Calculated properties

Q: What does HSE06@PBE give for the calcium nitride bromide(11-20) surface in R-3m (5.5 Å slab)?
A: The EA is 2.1 eV.

Q: What does r²SCAN give for TaNb2W3C5 in Cm (remark: doubtful: it includes the strain energy of another functional's geometry)?
A: The formation energy per atom is -0.3 eV atom⁻¹.